Calculated properties

formula & symmetry & method & position of the reflectivity dip [nm] & R$_{min}$ at the reflectivity dip [%] \\
\hline
YZn2Al & Cmcm & DFT (r2SCAN) & 600 & 40 \\
Ag2AsS2 & C2/m & DFT (r2SCAN) & 560 & 21 \\
CaCu$_{6}$Sb$_{2}$ & No. 123 & DFT (r2SCAN) & 460 & 41 \\
HfPdAgAl & F-43m & DFT (r2SCAN) & 500 & 36 \\
La$_{2}$Rh$_{2}$PtSi$_{3}$ & No. 38 & DFT (r2SCAN) & 480 & 38 \\
CaY$_{2}$Sc & No. 123 & DFT (r2SCAN) & 420 & 40 \\
La$_{2}$GaSi & No. 38 & DFT (r2SCAN) & 610 & 46 \\
HoCo2B2 & I4/mmm & DFT (r2SCAN) & 410 & 36 \\
Sr$_{2}$In$_{3}$Ge & No. 25 & DFT (r2SCAN) & 480 & 44 \\
Ti$_{4}$MoC$_{4}$N & No. 166 & DFT (r2SCAN) & 660 & 37 \\
CaPdAlSi2 & I-4m2 & DFT (r2SCAN) & 740 & 40 \\
ZrV4Mo5 & P4/mmm & DFT (r2SCAN) & 420 & 55 \\
KThPt$_{2}$Sb$_{2}$ & No. 164 & r2SCAN+rVV10 & 480 & 23 \\
PdTi3Se6 & R-3 & DFT (r2SCAN) & 540 & 34 \\
SrZnSb$_{2}$ & No. 62 & r2SCAN+rVV10 & 540 & 35 \\
Ba$_{2}$Pd$_{4}$Bi$_{3}$Sb & No. 115 & r2SCAN+rVV10 & 500 & 26 \\
Ca$_{2}$NiRhZn & No. 44 & DFT (r2SCAN) & 440 & 47 \\
ZrNi$_{4}$Sn & No. 216 & DFT (r2SCAN) & 670 & 57 \\
Y$_{4}$NiIn & No. 216 & DFT (r2SCAN) & 660 & 50 \\
La$_{2}$Ir$_{2}$AsPO$_{2}$ & No. 99 & DFT (r2SCAN) & 400 & 32 \\
Pd4ZnAl3 & R-3m & DFT (r2SCAN) & 440 & 18 \\
LaRhPdAs$_{2}$ & No. 129 & DFT (r2SCAN) & 550 & 35 \\
LaY3Al8 & R3m & DFT (r2SCAN) & 400 & 53 \\
Sr$_{2}$Ca$_{3}$Pt$_{2}$ & No. 12 & DFT (r2SCAN) & 400 & 29 \\
Y4N3F & Cmmm & DFT (r2SCAN) & 480 & 11 \\
ordered LaNi$_{2}$Sb$_{1.5}$As$_{0.5}$ & No. 115 & DFT (r2SCAN) & 400 & 39 \\
La4IrAu & P21/m & DFT (r2SCAN) & 450 & 42 \\
Ti$_{3}$NiAl$_{2}$O & No. 227 & DFT (r2SCAN) & 460 & 44 \\
Ba$_{5}$Ga$_{2}$Al$_{3}$Sn & No. 187 & DFT (r2SCAN) & 480 & 45 \\
RuRh$_{2}$Pt & No. 123 & DFT (r2SCAN) & 410 & 74 \\
V11Rh & Immm & DFT (r2SCAN) & 430 & 53 \\
VMn$_{2}$Ru$_{3}$ & No. 123 & DFT (r2SCAN) & 740 & 61 \\